First-principles data

rSCAN run on ordered HgTe0.5S0.5 (P4/mmm) finished: density of states within about 0.2 eV of the Fermi energy = 0.412 states/eV per atom, Fermi-surface average of vF = 6.412 10⁵ m/s
DFT-PBEsol run on ordered Hf0.5Zr0.5B (Pmc2_1) finished: ρ = 9.331 g/cm3, ⟨dNN⟩ = 2.188 Å, length of lattice vector a = 3.216 Å, b lattice parameter = 4.947 Å, c-axis length = 6.518 Å, average distance from the Zr site to its 6 nearest neighbors = 2.523 Å
AM05 run on fluorite-type SnO2 (Fm-3m) (remark: doubtful) finished: density of states within about 0.2 eV of the Fermi energy = 0.015 states/eV per atom
DFT-PBEsol run on CoMgO2 (R-3m) (remark: without LO-TO splitting) finished: highest Γ-point phonon frequency = 546 1/cm